clean m-ZrO2(-111), surface Zr atom (bonded to 6 O, and to C of the adsorbate; 0.7 Å below the adsorbate-free surface's top heavy atom; one of 2 alike) beside the adsorbed product of the step ZnEt* → Zn* + Et* (earlier: ZnEt2 dissociates at its bond to Et), coverage 0.75 per nm² by PBEsol ΔSCF on r²SCAN+rVV10 geometries (remark: its lab check passed, but had no case like this; the product may have lower forms; less sure for a transition metal in a compound) -> ΔBE(Zr 3d5/2) vs. the substrate peak -0.39 eV